{"compound": "H_O in a-InGaZnO4 (cooling rate 3 K/ps)", "system": "mean over 3 sites with 1 In + 1 Ga + 1 Zn around the site", "method": "HSE06", "remark": "a learned potential made the glass; not checked against measurements; the RPA puts such levels lower in energy; leaves out sites that trap nothing; some of its traps are shallow in r2SCAN, and may ionise in a larger cell", "transition level below conduction band (+1/-1) [eV]": -0.64, "transition level below conduction band (+1/-1, after any downhill hop at each charge) [eV]": -0.74}
{"compound": "Rh5Ga2As", "space_group": "#55", "system": "r2SCAN structure, axes c < a < b", "method": "r²SCAN + Boltzmann transport with a constant mean free path", "remark": "this method missed its lab check; the bands' parts of the mean Hall coefficient nearly cancel, so unequal scattering could change even its sign", "ordinary weak-field Hall coefficient at 295 K (negative if electron-like) (field along a) [×10⁻¹⁰ m³/C]": 0.693, "ordinary weak-field Hall coefficient at 295 K (negative if electron-like) (field along b) [×10⁻¹⁰ m³/C]": 0.420, "ordinary weak-field Hall coefficient at 295 K (negative if electron-like) (field along c) [×10⁻¹⁰ m³/C]": 0.981, "ordinary weak-field Hall coefficient at 295 K (negative if electron-like) (averaged over directions) [×10⁻¹⁰ m³/C]": 0.698}
{"compound": "amorphous In-Ga-Zn-O (In:Ga:Zn = 3:1:1)", "system": "In atom (with a share of the trapped electrons; neighbours O at 2.16, 2.20, 2.25 and 2.27 Å; nearest metal In at 2.78 Å; 1.99 Å from the defect) at an O vacancy holding one H (charge -1; as H on metal; the missing O was bonded to 3 In; nearest metals In at 1.8 Å, In at 2.0 Å, In at 2.5 Å, Zn at 2.6 Å and In at 3.6 Å)", "method": "HSE06 ΔSCF on r²SCAN geometries", "remark": "not checked against measurements; a learned potential made the glass; metals trap two of the electrons, and in HSE06 such forms are almost never as stable as charge +1; without the cell's charged background, about 0.2 eV higher per unit of positive charge", "core-level In 3d binding-energy shift (relative to its element's mean in the defect-free film) [eV]": -0.32}
{"compound": "wurtzite Al0.67Sc0.33N with 2.08% Zn on the cation sublattice and 2.08% O on the anion sublattice", "system": "stress-free, one quasi-random Al31Sc16ZnN47O cell", "method": "PBEsol", "remark": "not checked against measurements", "lattice constant a [Å]": 3.274, "lattice constant c [Å]": 4.955}
{"compound": "aqueous [Hg(C3H4N2)(H2O)5]²⁺ ion", "system": "octahedral, singlet, ligand bound by 1 ring N, protonated at ring N; ligand, in any protonation state: imidazole", "method": "B3LYP-D4/C-PCM with 12 explicit outer waters", "mean bond length from Hg to the ligand's ring N [Å]": 2.117, "mean bond length from Hg to water [Å]": 2.585, "number of hydrogen bonds donated to the outer waters": 11, "number of hydrogen bonds accepted from the outer waters": 4}
{"compound": "an adatom of O on free-standing monolayer MoS2 (2H) under 2% biaxial compression", "method": "HSE06", "remark": "not checked against measurements", "binding energy of the free neutral atom to the sheet (positive if bound) [eV]": 3.02}
{"compound": "Ge(100)-(2×1) with the dangling bond of each dimer atom saturated by H", "system": "band of the rock of CH3 bonded to N (mixed with the N-C stretch of CH2 bonded to C and N; the higher in wavenumber of 2 such; 3 modes per cell) at the reacting site after the step Ge-H* + Hf(NEtMe)4 → Ge-Hf(NEtMe)3* + HNEtMe, 1.3 nm² cell", "method": "rev-vdW-DF2", "remark": "not checked against measurements; the product may have lower forms", "infrared intensity (per cell, field normal to the surface) [km/mol]": 22}
{"compound": "sapphire (aluminium oxide)", "system": "Cl_O–C_Al, charge +2, atom: C with 3 O at 1.29 to 1.30 Å, part of the defect", "method": "PBEsol ΔSCF on r²SCAN geometries", "remark": "such values missed their lab check; less sure, as charge may have moved towards the hole", "core-level C 1s binding-energy shift (relative to C on Al's site at charge +1) [eV]": 0.20}
{"compound": "tetragonal (P42/nmc) ZrO2:Fe with Fe at a cation-site fraction of 12.5% and compensating V_O at an O-site fraction of 3.12%", "system": "stress-free, one quasi-random Zr28Fe4O62 cell", "method": "PBEsol", "remark": "the same calculation in r2SCAN+rVV10 missed its lab check; the tetragonal cell is distorted, and is tetragonal only on average", "mean static permittivity (at fixed strain)": 31.3, "lowest principal static permittivity (at fixed strain)": 26.5, "middle principal static permittivity (at fixed strain)": 31.4, "highest principal static permittivity (at fixed strain)": 36.1}
{"compound": "amorphous Si2N2O", "system": "one Kr atom, at one cell's lowest site, centred 2.52 Å from the nearest atom of the undisturbed glass, closest contact Kr to O 2.74 Å, at rest", "method": "r²SCAN+rVV10", "remark": "a learned potential made the glass", "harmonic wavenumber of the guest with the glass held still (highest mode) [cm-1]": 150, "harmonic wavenumber of the guest with the glass held still (2nd highest mode) [cm-1]": 130, "harmonic wavenumber of the guest with the glass held still (3rd highest mode) [cm-1]": 110}
{"compound": "gas-phase reaction SiCl3(CH2CH2CH3) + SiH3OH → SiCl2(OSiH3)(CH2CH2CH3) + HCl", "system": "second reactant: a molecular model of a lone silanol, in its smallest model; surface modeled: silica", "method": "transition-state theory with Eckart tunneling on ωB97M-V//ωB97X-D3(BJ)", "remark": "not checked against measurements; part of the path wasn't followed, so the barrier may be higher", "log10 of the reaction probability per collision (100 °C, high-pressure limit)": -14.8, "log10 of the reaction probability per collision (200 °C, high-pressure limit)": -13.0, "log10 of the reaction probability per collision (300 °C, high-pressure limit)": -11.8, "log10 of the reaction probability per collision (400 °C, high-pressure limit)": -11.0}
{"compound": "amorphous In-Ga-Zn-O (In:Ga:Zn = 5:1:6)", "system": "In atom (bonded to 5 O; 3.61 Å from the defect) at an O vacancy holding one H (charge +1; as H on metal; the missing O was bonded to 1 In and 3 Zn; nearest metals Zn at 1.8 Å, In at 2.1 Å, Zn at 2.4 Å, Zn at 2.4 Å and In at 3.6 Å)", "method": "HSE06 on r²SCAN geometries", "remark": "such values missed their lab check, which had only other elements; a learned potential made the glass", "quadrupole coupling C_Q of ¹¹⁵In [MHz]": -93}
{"compound": "hexagonal lanthanum(III) oxide", "space_group": "#164", "system": "F_O–Al_La, in its lowest form at each charge", "method": "r2SCAN", "remark": "not checked against measurements", "relaxation volume (charge +1, Fermi level at the valence band top) [Å³]": -3.6, "relaxation volume (charge +1, Fermi level at the conduction band bottom) [Å³]": -3.3, "slope of the formation energy with tensile biaxial strain in the (001) plane (charge +1, Fermi level at the valence band top) [meV/%]": 239, "slope of the formation energy with tensile strain under uniaxial stress along [100] (charge +1, Fermi level at the valence band top, minimum over orientations) [meV/%]": 16, "slope of the formation energy with tensile strain under uniaxial stress along [100] (charge +1, Fermi level at the valence band top, maximum over orientations) [meV/%]": 60}
{"compound": "4H-silicon carbide", "space_group": "#186", "system": "V_C, 4H polytype, hexagonal (h) C site, charge +2, no free-carrier scattering, averaged over directions", "method": "PBEsol (partly with r²SCAN force constants) + T-matrix and Boltzmann transport", "remark": "the same calculation in r2SCAN missed its lab check on dopants that give free carriers; the defect's scattering is probably a little low; from a small supercell, whose images affect the defect strongly; a lower structure may have been missed; this charge state may not be the stable one", "threshold defect concentration (lowering the lattice thermal conductivity at 300 K by 10%) [cm⁻³]": 2.4e+18, "threshold defect concentration (lowering the lattice thermal conductivity at 300 K by 50%) [cm⁻³]": 5.1e+19}
{"compound": "gas-phase dissociation MoCp(CO)2 → MoCp(CO) + CO", "method": "B2GP-PLYP-D3(BJ)//ωB97X-D3(BJ)", "remark": "not checked against measurements; a ground state's spin is unsure; spin-contaminated", "bond dissociation energy at 0 K [eV]": 2.21}
{"compound": "PdP3 (palladium triphosphide)", "space_group": "#204", "method": "RPBE//rev-vdW-DF2", "remark": "not checked against measurements; counts from a falsely ferromagnetic state of an element", "harmonic free energy of formation at 200 °C (from solid Pd and black phosphorus) [eV/atom]": -0.271, "harmonic free energy of formation at 300 °C (from solid Pd and black phosphorus) [eV/atom]": -0.269, "harmonic free energy of formation at 400 °C (from solid Pd and black phosphorus) [eV/atom]": -0.266}
{"compound": "Si(100)-(2×1) with the dangling bond of each dimer atom saturated by H", "system": "band of the antisymmetric C-H stretch of CH3 bonded to N (the lower in wavenumber of 2 such; 5 modes per cell) at the reacting site after the step Si-H* + HfCp(NMe2)3 → Si-Hf(C5H5)(NMe2)2* + HNMe2, 1.2 nm² cell", "method": "r²SCAN+rVV10", "remark": "the product may have lower forms", "mean length of the stretching bonds [Å]": 1.101, "Cartesian force constant between the bond's two atoms (along the bond) [eV/Å²]": 27.6}
{"compound": "self-trapped holes (a peroxide at charge +2) in amorphous In-Ga oxide (In:Ga = 1:5)", "system": "on atoms within a few Å of an O site at the top of the valence band, originally bonded to Ga at 1.84 Å, Ga at 1.89 Å, Ga at 1.95 Å", "method": "r2SCAN", "remark": "a learned potential made the glass; not checked against measurements, and a related check on crystals missed; one site in one model", "transition level below conduction band (+2/0) [eV]": 1.81, "transition level above valence band (+2/0) [eV]": 0.23}
{"compound": "excess Cu atom in borophosphosilicate glass with B/Si = 3/14 and P/Si = 2/14", "system": "Fermi level at mid-gap", "method": "DD-PBE0 on r²SCAN geometries", "remark": "not checked against measurements; the glass is a bond-switching model", "most stable charge state [e]": 1}
{"compound": "chromium–germanium neutral-atom pair in isolation", "system": "lowest electronic state found, head-on collision, by centre-of-mass energy", "method": "scalar-relativistic Hartree-Fock", "remark": "not checked against measurements", "distance of closest approach (at 1 eV) [Å]": 2.052, "distance of closest approach (at 3 eV) [Å]": 1.861, "distance of closest approach (at 10 eV) [Å]": 1.565, "distance of closest approach (at 30 eV) [Å]": 1.292, "distance of closest approach (at 100 eV) [Å]": 1.018, "distance of closest approach (at 300 eV) [Å]": 0.767}
{"compound": "amorphous In-Zn oxide (In:Zn = 1:3)", "system": "O atom (bonded to 2 In and 2 Zn; 3.88 Å from the defect) at interstitial H (charge -1; as a hydroxyl; nearest metals Zn at 2.2 Å, Zn at 2.3 Å, In at 2.5 Å, In at 2.6 Å and In at 2.6 Å)", "method": "HSE06 on r²SCAN geometries", "remark": "such values missed their lab check; a learned potential made the glass; it may ionize in a larger cell; metals trap two of the electrons, and in HSE06 such forms are almost never as stable as charge +1; includes a lasting rearrangement of the glass", "quadrupole coupling C_Q of ¹⁷O [MHz]": 1.96}
{"compound": "N_O in amorphous In-Ga-Zn-O (In:Ga:Zn = 3:2:1)", "system": "at an O site originally bonded to Ga at 1.91 Å, In at 2.17 Å, In at 2.21 Å, Zn at 2.24 Å", "method": "HSE06", "remark": "a learned potential made the glass; not checked against measurements, and a related check on crystals missed; a single hole may be bound too weakly; one site in one model", "effective correlation energy U [eV]": 0.14}
{"compound": "amorphous In-Ga-Zn-O (In:Ga:Zn = 2:1:1)", "system": "In atom (bonded to 5 O at 2.02 to 2.22 Å), defect-free, quenched sample 4", "method": "HSE06 on r²SCAN geometries", "remark": "such values missed their lab check, which had only other elements; a learned potential made the glass; the sign means little, as η is near 1", "quadrupole coupling C_Q of ¹¹⁵In [MHz]": 196}
{"compound": "(0001)-oriented wurtzite Al0.67Sc0.33N between short-circuited aluminum-terminated RuAl(001) electrodes", "system": "8 cation planes thick, ordered alloy with zigzag chains of the rarer cation, CsCl-type RuAl strained to fit the film, abrupt single-domain model, planes counted from the interface that the polarization points away from", "method": "r²SCAN+rVV10", "remark": "not checked against measurements; the electrode is strained by up to 5.5%", "out-of-plane polar cation-anion offset in cation plane 7 [Å]": 0.49, "out-of-plane polar cation-anion offset in cation plane 8 [Å]": 0.53}
{"compound": "the gas-phase dissociative electron attachment e⁻ + SiMe3(vinyl) → SiMe3⁻ + C2H3", "method": "PBE0-D3(BJ)//ωB97X-D3(BJ)", "remark": "not checked against measurements", "thermochemical threshold energy at 0 K [eV]": 3.40}
{"compound": "breaking of the Si–O bond in the SiO2 model compound SiF3-OSi(OH)3 by the HO2⁻ ion (its O–O bond remaining unbroken) under aqueous conditions", "system": "3 further explicit waters, etchant at 1 mol/L, associative path", "method": "ωB97M-V/SMD//B3LYP-D4", "remark": "this method missed its lab check; in ωB97M-V/SMD it lies below a neighboring minimum, so is no barrier from that side", "Gibbs energy of the second transition state relative to the separated reactants (H transfer, 25 °C) [kJ/mol]": -21.0}
{"compound": "the aqueous cleavage of the Si-N bond of Si(OSi(OH)3)(OH)2-NHSiH3 (a cluster model of nitride with silica on it) by H3PO4", "system": "3 further explicit waters, etchant at 1 mol/L, associative path", "method": "ωB97M-V/C-PCM//B3LYP-D4", "remark": "this method missed its lab check", "Gibbs energy of the reactant complex relative to the separated reactants (25 °C) [kJ/mol]": 13.6, "Gibbs energy of the first transition state relative to the separated reactants (Si-O forms, 25 °C) [kJ/mol]": 27.8, "Gibbs energy of the intermediate relative to the separated reactants (adduct, 25 °C) [kJ/mol]": -6.6, "Gibbs energy of the second transition state relative to the separated reactants (Si-N breaks, 25 °C) [kJ/mol]": 1.4, "Gibbs energy of the product complex relative to the separated reactants (25 °C) [kJ/mol]": -43.8}
{"compound": "CO2 adsorbate on the silicon-terminated (112) face of tetragonal-phase MoSi2", "method": "detailed balance with unit sticking on optB88-vdW//rev-vdW-DF2", "remark": "the same calculation in rev-vdW-DF2 missed its lab check on binding energies", "log10 of the desorption rate constant in s⁻¹ (200 °C)": 8.0, "log10 of the desorption rate constant in s⁻¹ (300 °C)": 9.5, "log10 of the desorption rate constant in s⁻¹ (400 °C)": 10.6}
{"compound": "gaseous TaH2⁺", "system": "triplet, cation of: tantalum dihydride", "method": "ωB97X-D3(BJ)", "Hirshfeld charge on the Ta atom [e]": 1.10, "Hirshfeld charge on each H atom [e]": -0.05, "Hirshfeld spin population on the Ta atom": 1.99, "Hirshfeld spin population on each H atom": 0.01}
{"compound": "baddeleyite-type hafnium dioxide", "system": "N_O–Al_Hf, charge +2, at a 3-fold site of O, C1 symmetry", "method": "PBEsol at r²SCAN's lattice", "mean distance from N to 2 O neighbours (for the defect's N) [Å]": 1.437}
{"compound": "alpha-cristobalite SiO2 (101) surface bearing 4.9 F per square nanometre", "system": "reaction Si* + F* + Al(CH3)3(g) → Si(CH3)* + AlF(CH3)2(g) at a top Si atom (originally bonded to 3 O and 1 F), 1.63 nm² cell", "method": "rev-vdW-DF2//r²SCAN+rVV10", "remark": "not checked against measurements", "reaction energy of the ligand's uptake [eV]": -0.82}
{"compound": "gas-phase ligand exchange Ti(N(CH3)2)4 + Al(CH3)3 → Ti(N(CH3)2)3(CH3) + Al(N(CH3)2)(CH3)2", "method": "transition-state theory with Eckart tunneling on r²SCAN-D4//ωB97X-D3(BJ)", "remark": "not checked against measurements; overstated, as the saddle lies below the reactants", "log10 of the rate constant in cm³ molecule⁻¹ s⁻¹ (100 °C, high-pressure limit)": -17.6, "log10 of the rate constant in cm³ molecule⁻¹ s⁻¹ (200 °C, high-pressure limit)": -17.2, "log10 of the rate constant in cm³ molecule⁻¹ s⁻¹ (300 °C, high-pressure limit)": -16.9, "log10 of the rate constant in cm³ molecule⁻¹ s⁻¹ (400 °C, high-pressure limit)": -16.6}